Computed values

According to LAK + Boltzmann transport with a constant mean free path, YNiP (space group P6$_{3}$/mmc) (crystal structure from r2SCAN) (remark: the same calculation in r2SCAN missed its lab check) has an ordinary R$_{H}$ at 295 K (H ∥ a, low-field limit, negative if electron-like) of -2.88 ×10⁻¹⁰ m³/C, a low-field ordinary Hall coefficient R$_{H}$ at 295 K for B ∥ c of 6.97 ×10⁻¹⁰ m³/C and an ordinary ⟨R$_{H}$⟩ (295 K, B → 0, orientation average) of 0.405 ×10⁻¹⁰ m³/C.

According to r²SCAN+SOC + Boltzmann transport with a constant relaxation time, LuOs$_{2}$ (space group P6$_{3}$/mmc) (crystal structure from r2SCAN) (remark: the same calculation in r2SCAN missed its lab check on Hall coefficients for a constant mean free path; a component's sign depends on the scattering that is assumed; so anisotropic that a polycrystal's value can lie far from the mean) has an ordinary R$_{H}$ at 295 K (H ∥ a, low-field limit, negative if electron-like) of 0.025 ×10⁻¹⁰ m³/C, a low-field ordinary Hall coefficient R$_{H}$ at 295 K for B ∥ c of -2.37 ×10⁻¹⁰ m³/C and an ordinary ⟨R$_{H}$⟩ (295 K, B → 0, orientation average) of -0.772 ×10⁻¹⁰ m³/C.

According to PBEsol + Boltzmann transport with a constant relaxation time, AuAl (space group P2$_{1}$/m) (r2SCAN-relaxed structure, b < a < c) (remark: the same calculation in r2SCAN missed its lab check on Hall coefficients for a constant mean free path; a component's sign depends on the scattering that is assumed; so anisotropic that a polycrystal's value can lie far from the mean) has an ordinary ⟨R$_{H}$⟩ (295 K, B → 0, orientation average) of 0.112 ×10⁻¹⁰ m³/C.

According to HSE06 + Boltzmann transport with a constant mean free path, TaCoB$_{2}$ (space group Pnma) (r2SCAN-relaxed structure, b < a < c) (remark: the same calculation in r2SCAN missed its lab check; a component's sign depends on the scattering that is assumed) has an ordinary R$_{H}$ at 295 K (H ∥ a, low-field limit, negative if electron-like) of 18.2 ×10⁻¹⁰ m³/C, an initial slope dρ_H/dB of the ordinary Hall resistivity for B ∥ b at 295 K (negative if electron-like) of 8.38 ×10⁻¹⁰ m³/C, a low-field ordinary Hall coefficient R$_{H}$ at 295 K for B ∥ c of 3.93 ×10⁻¹⁰ m³/C and an ordinary ⟨R$_{H}$⟩ (295 K, B → 0, orientation average) of 10.2 ×10⁻¹⁰ m³/C.

According to r²SCAN+SOC + Boltzmann transport with a constant relaxation time, Ba$_{2}$Pd (space group Pnma) (r2SCAN-relaxed structure, b < a < c) (remark: the same calculation in r2SCAN missed its lab check on Hall coefficients for a constant mean free path; so anisotropic that a polycrystal's value can lie far from the mean) has an ordinary R$_{H}$ at 295 K (H ∥ a, low-field limit, negative if electron-like) of 26.8 ×10⁻¹⁰ m³/C, an initial slope dρ_H/dB of the ordinary Hall resistivity for B ∥ b at 295 K (negative if electron-like) of 8.83 ×10⁻¹⁰ m³/C, a low-field ordinary Hall coefficient R$_{H}$ at 295 K for B ∥ c of 7.22 ×10⁻¹⁰ m³/C and an ordinary ⟨R$_{H}$⟩ (295 K, B → 0, orientation average) of 14.3 ×10⁻¹⁰ m³/C.

According to r²SCAN+SOC + Boltzmann transport with a constant relaxation time, Sc2Os5B4 (space group Pbam) (r2SCAN structure, axes c < a < b) (remark: the same calculation in r2SCAN missed its lab check on Hall coefficients for a constant mean free path; so anisotropic that a polycrystal's value can lie far from the mean) has an ordinary R$_{H}$ at 295 K (H ∥ a, low-field limit, negative if electron-like) of 9.23 ×10⁻¹⁰ m³/C, an initial slope dρ_H/dB of the ordinary Hall resistivity for B ∥ b at 295 K (negative if electron-like) of -27.9 ×10⁻¹⁰ m³/C, a low-field ordinary Hall coefficient R$_{H}$ at 295 K for B ∥ c of -9.71 ×10⁻¹⁰ m³/C and an ordinary ⟨R$_{H}$⟩ (295 K, B → 0, orientation average) of -9.47 ×10⁻¹⁰ m³/C.

At the HSE06 + Boltzmann transport with a constant relaxation time level, LaMg$_{2}$Cu$_{9}$ (space group P6$_{3}$/mmc) (crystal structure from r2SCAN) (remark: the same calculation in r2SCAN missed its lab check on Hall coefficients for a constant mean free path) shows an ordinary R$_{H}$ at 295 K (H ∥ a, low-field limit, negative if electron-like) of 1.76 ×10⁻¹⁰ m³/C, a low-field ordinary Hall coefficient R$_{H}$ at 295 K for B ∥ c of -6.54 ×10⁻¹⁰ m³/C and an ordinary ⟨R$_{H}$⟩ (295 K, B → 0, orientation average) of -1.01 ×10⁻¹⁰ m³/C.

According to PBEsol + Boltzmann transport with a constant mean free path, W3NiB3 (space group Cmcm) (r2SCAN structure, axes a < b < c) (remark: the same calculation in r2SCAN missed its lab check) has an ordinary R$_{H}$ at 295 K (H ∥ a, low-field limit, negative if electron-like) of -3.31 ×10⁻¹⁰ m³/C, an initial slope dρ_H/dB of the ordinary Hall resistivity for B ∥ b at 295 K (negative if electron-like) of -0.759 ×10⁻¹⁰ m³/C, a low-field ordinary Hall coefficient R$_{H}$ at 295 K for B ∥ c of -2.05 ×10⁻¹⁰ m³/C and an ordinary ⟨R$_{H}$⟩ (295 K, B → 0, orientation average) of -2.04 ×10⁻¹⁰ m³/C.

According to HSE06 + Boltzmann transport with a constant relaxation time, Ca$_{4}$Pd$_{4}$Si$_{3}$ (space group C2/c) (r2SCAN-optimized geometry with lattice parameters b < c < a) (remark: the same calculation in r2SCAN missed its lab check on Hall coefficients for a constant mean free path) has an ordinary ⟨R$_{H}$⟩ (295 K, B → 0, orientation average) of 4.14 ×10⁻¹⁰ m³/C.

At the PBEsol + Boltzmann transport with a constant mean free path level, Pt$_{2}$CdZn (space group P4/mmm) (crystal structure from r2SCAN) (remark: the same calculation in r2SCAN missed its lab check) shows an ordinary R$_{H}$ at 295 K (H ∥ a, low-field limit, negative if electron-like) of 0.270 ×10⁻¹⁰ m³/C, a low-field ordinary Hall coefficient R$_{H}$ at 295 K for B ∥ c of 3.87 ×10⁻¹⁰ m³/C and an ordinary ⟨R$_{H}$⟩ (295 K, B → 0, orientation average) of 1.47 ×10⁻¹⁰ m³/C.

According to r²SCAN+SOC + Boltzmann transport with a constant relaxation time, Sr$_{3}$Al$_{2}$Sn$_{2}$ (space group Immm) (r2SCAN-relaxed structure, a < b < c) (remark: the same calculation in r2SCAN missed its lab check on Hall coefficients for a constant mean free path; a component's sign depends on the scattering that is assumed; so anisotropic that a polycrystal's value can lie far from the mean) has an ordinary R$_{H}$ at 295 K (H ∥ a, low-field limit, negative if electron-like) of 3.07 ×10⁻¹⁰ m³/C, an initial slope dρ_H/dB of the ordinary Hall resistivity for B ∥ b at 295 K (negative if electron-like) of 0.668 ×10⁻¹⁰ m³/C, a low-field ordinary Hall coefficient R$_{H}$ at 295 K for B ∥ c of 5.78 ×10⁻¹⁰ m³/C and an ordinary ⟨R$_{H}$⟩ (295 K, B → 0, orientation average) of 3.17 ×10⁻¹⁰ m³/C.

At the LAK + Boltzmann transport with a constant relaxation time level, Ca2SnGe2 (space group P4/mbm) (r2SCAN structure) (remark: the same calculation in r2SCAN missed its lab check on Hall coefficients for a constant mean free path) shows an ordinary R$_{H}$ at 295 K (H ∥ a, low-field limit, negative if electron-like) of -0.751 ×10⁻¹⁰ m³/C, a low-field ordinary Hall coefficient R$_{H}$ at 295 K for B ∥ c of 5.41 ×10⁻¹⁰ m³/C and an ordinary ⟨R$_{H}$⟩ (295 K, B → 0, orientation average) of 1.30 ×10⁻¹⁰ m³/C.

According to r²SCAN+SOC + Boltzmann transport with a constant relaxation time, Na$_{2}$Tl (space group C222$_{1}$) (r²SCAN meta-GGA geometry, axes labelled b, c, a from longest to shortest) (remark: the same calculation in r2SCAN missed its lab check on Hall coefficients for a constant mean free path; its Fermi surface is small, so slight doping could change this greatly) has an ordinary R$_{H}$ at 295 K (H ∥ a, low-field limit, negative if electron-like) of -44.7 ×10⁻¹⁰ m³/C, an initial slope dρ_H/dB of the ordinary Hall resistivity for B ∥ b at 295 K (negative if electron-like) of -128 ×10⁻¹⁰ m³/C, a low-field ordinary Hall coefficient R$_{H}$ at 295 K for B ∥ c of -145 ×10⁻¹⁰ m³/C and an ordinary ⟨R$_{H}$⟩ (295 K, B → 0, orientation average) of -106 ×10⁻¹⁰ m³/C.

According to r²SCAN + Boltzmann transport with a constant relaxation time, Hf$_{3}$Cu$_{4}$Si$_{4}$ (space group Immm) (r2SCAN-relaxed structure, a < b < c) (remark: this method missed its lab check on Hall coefficients for a constant mean free path) has an ordinary R$_{H}$ at 295 K (H ∥ a, low-field limit, negative if electron-like) of 0.030 ×10⁻¹⁰ m³/C, an initial slope dρ_H/dB of the ordinary Hall resistivity for B ∥ b at 295 K (negative if electron-like) of 3.53 ×10⁻¹⁰ m³/C, a low-field ordinary Hall coefficient R$_{H}$ at 295 K for B ∥ c of 7.27 ×10⁻¹⁰ m³/C and an ordinary ⟨R$_{H}$⟩ (295 K, B → 0, orientation average) of 3.61 ×10⁻¹⁰ m³/C.

According to HSE06 + Boltzmann transport with a constant relaxation time, PdSn (space group Pnma) (r2SCAN-relaxed structure, b < a < c) (remark: the same calculation in r2SCAN missed its lab check on Hall coefficients for a constant mean free path; a component's sign depends on the scattering that is assumed) has an ordinary R$_{H}$ at 295 K (H ∥ a, low-field limit, negative if electron-like) of -0.316 ×10⁻¹⁰ m³/C, an initial slope dρ_H/dB of the ordinary Hall resistivity for B ∥ b at 295 K (negative if electron-like) of -3.75 ×10⁻¹⁰ m³/C, a low-field ordinary Hall coefficient R$_{H}$ at 295 K for B ∥ c of -0.108 ×10⁻¹⁰ m³/C and an ordinary ⟨R$_{H}$⟩ (295 K, B → 0, orientation average) of -1.39 ×10⁻¹⁰ m³/C.

According to PBEsol + Boltzmann transport with a constant mean free path, Ba$_{3}$Ga$_{2}$Al$_{3}$ (space group P6$_{3}$/mmc) (crystal structure from r2SCAN) (remark: the same calculation in r2SCAN missed its lab check; a component's sign depends on the scattering that is assumed) has an ordinary R$_{H}$ at 295 K (H ∥ a, low-field limit, negative if electron-like) of 10.2 ×10⁻¹⁰ m³/C, a low-field ordinary Hall coefficient R$_{H}$ at 295 K for B ∥ c of 6.62 ×10⁻¹⁰ m³/C and an ordinary ⟨R$_{H}$⟩ (295 K, B → 0, orientation average) of 9.00 ×10⁻¹⁰ m³/C.

At the r²SCAN+SOC + Boltzmann transport with a constant mean free path level, Ni$_{2}$Ga (space group P6$_{3}$/mmc) (crystal structure from r2SCAN) (remark: the same calculation in r2SCAN missed its lab check; the lattice has imaginary phonons at 295 K in one or more functionals; a component's sign depends on the scattering that is assumed; so anisotropic that a polycrystal's value can lie far from the mean) shows an ordinary R$_{H}$ at 295 K (H ∥ a, low-field limit, negative if electron-like) of 0.052 ×10⁻¹⁰ m³/C, a low-field ordinary Hall coefficient R$_{H}$ at 295 K for B ∥ c of 0.856 ×10⁻¹⁰ m³/C and an ordinary ⟨R$_{H}$⟩ (295 K, B → 0, orientation average) of 0.320 ×10⁻¹⁰ m³/C.

At the PBEsol + Boltzmann transport with a constant mean free path level, orthorhombic osmium diboride (r²SCAN meta-GGA geometry, axes labelled b, c, a from longest to shortest) (remark: the same calculation in r2SCAN missed its lab check; the mean Hall coefficient's sign depends on the scattering that is assumed) shows an ordinary R$_{H}$ at 295 K (H ∥ a, low-field limit, negative if electron-like) of -0.460 ×10⁻¹⁰ m³/C, an initial slope dρ_H/dB of the ordinary Hall resistivity for B ∥ b at 295 K (negative if electron-like) of -3.51 ×10⁻¹⁰ m³/C, a low-field ordinary Hall coefficient R$_{H}$ at 295 K for B ∥ c of 2.18 ×10⁻¹⁰ m³/C and an ordinary ⟨R$_{H}$⟩ (295 K, B → 0, orientation average) of -0.595 ×10⁻¹⁰ m³/C.

According to PBEsol + Boltzmann transport with a constant mean free path, PdCd (space group P4/mmm) (crystal structure from r2SCAN) (remark: the same calculation in r2SCAN missed its lab check; the mean Hall coefficient's sign depends on the scattering that is assumed) has an ordinary R$_{H}$ at 295 K (H ∥ a, low-field limit, negative if electron-like) of -0.339 ×10⁻¹⁰ m³/C, a low-field ordinary Hall coefficient R$_{H}$ at 295 K for B ∥ c of 0.848 ×10⁻¹⁰ m³/C and an ordinary ⟨R$_{H}$⟩ (295 K, B → 0, orientation average) of 0.057 ×10⁻¹⁰ m³/C.

At the r²SCAN+SOC + Boltzmann transport with a constant mean free path level, Lu3Ru (space group Pnma) (r2SCAN structure, axes c < a < b) (remark: the same calculation in r2SCAN missed its lab check) shows an ordinary R$_{H}$ at 295 K (H ∥ a, low-field limit, negative if electron-like) of -10.8 ×10⁻¹⁰ m³/C, an initial slope dρ_H/dB of the ordinary Hall resistivity for B ∥ b at 295 K (negative if electron-like) of -18.3 ×10⁻¹⁰ m³/C, a low-field ordinary Hall coefficient R$_{H}$ at 295 K for B ∥ c of -0.761 ×10⁻¹⁰ m³/C and an ordinary ⟨R$_{H}$⟩ (295 K, B → 0, orientation average) of -9.97 ×10⁻¹⁰ m³/C.

At the r²SCAN+SOC + Boltzmann transport with a constant mean free path level, NbRuP (space group Pnma) (r2SCAN-relaxed structure, b < a < c) (remark: the same calculation in r2SCAN missed its lab check; so anisotropic that a polycrystal's value can lie far from the mean) shows an ordinary R$_{H}$ at 295 K (H ∥ a, low-field limit, negative if electron-like) of 11.9 ×10⁻¹⁰ m³/C, an initial slope dρ_H/dB of the ordinary Hall resistivity for B ∥ b at 295 K (negative if electron-like) of -6.14 ×10⁻¹⁰ m³/C, a low-field ordinary Hall coefficient R$_{H}$ at 295 K for B ∥ c of -8.25 ×10⁻¹⁰ m³/C and an ordinary ⟨R$_{H}$⟩ (295 K, B → 0, orientation average) of -0.822 ×10⁻¹⁰ m³/C.

According to r²SCAN + Boltzmann transport with a constant relaxation time, HfB12 (space group Fm-3m) (r2SCAN structure) (remark: this method missed its lab check on Hall coefficients for a constant mean free path) has an ordinary R$_{H}$ (295 K, B → 0) of -2.42 ×10⁻¹⁰ m³/C.

At the HSE06 + Boltzmann transport with a constant mean free path level, Cu$_{5}$Sn$_{2}$Te$_{7}$ (space group C2) (r2SCAN-optimized geometry with lattice parameters b < c < a) (remark: the same calculation in r2SCAN missed its lab check; without dispersion, so weakly bound layers or chains may lie too far apart) shows an ordinary ⟨R$_{H}$⟩ (295 K, B → 0, orientation average) of 17.5 ×10⁻¹⁰ m³/C.

According to LAK + Boltzmann transport with a constant mean free path, Mo$_{3}$Pt$_{2}$N (space group P4$_{1}$32) (crystal structure from r2SCAN) (remark: the same calculation in r2SCAN missed its lab check) has an ordinary R$_{H}$ (295 K, B → 0) of 1.32 ×10⁻¹⁰ m³/C.